| compound | symmetry | case | method | remark | result |
|---|---|---|---|---|---|
| gas-phase dissociation MgH(tBu)⁻ → MgH⁻ + tBu | - | - | ωB97M-V//ωB97X-D3(BJ) | not checked against measurements | dissociation energy D_0 1.40 eV |
| cubic TiN (titanium mononitride) | Fm3̄m, No. 225 | interstitial Al | optB86b-vdW on r²SCAN geometries | not checked against measurements | impurity formation energy of Al with μ_Al = E_bulk(Al) 7.88 eV |
| wet-etch step in which aqueous HF₂⁻ breaks the Ti-O bond of the TiO₂ cluster model Ti(OH)₃-OTi(OH)₃ | - | pathway with the entering group first bound to the metal, at 1 M etchant with 3 more explicit waters | ωB97M-V/C-PCM//B3LYP-D4 | this method missed its lab check; includes the metal's uptake of water; the metal may hold too few waters; forms with a further bridge, which can be much lower, were left out | reactant-complex free energy at 25 °C, referenced to the free reactants -3.0 kJ mol⁻¹; Gibbs free energy of the first transition state (Ti-F bond formation and H transfer) relative to the separated reactants at 25 °C 10.6 kJ mol⁻¹; ΔG(INT1) at 25 °C relative to separated reactants (scissile bond intact, incoming non-water ligand coordinated to the metal) -34.2 kJ mol⁻¹; Gibbs energy of the Ti–F bond-forming transition state (TS2) at 25 °C measured from the reactants at infinite separation -12.8 kJ mol⁻¹; relative Gibbs energy ΔG of INT2 (bond uncleaved, incoming non-water group bound to the metal, 25 °C, separated reactants as zero) -48.3 kJ mol⁻¹; free energy of the third activated complex (H transfer) relative to the sum of the individual reactant free energies at 25 °C 0.7 kJ mol⁻¹ |
| Mo(110) at a terrace loading of 0.9 F/nm² | - | etch step *MoF3 + *F → MoF4(g) (the Mo is an adatom, and takes F from the terrace), cell area 1.12 nm² | RPBE//r²SCAN+rVV10 | not checked against measurements; the path was followed in a higher electronic state | E_rxn to the adsorbed product state 0.06 eV |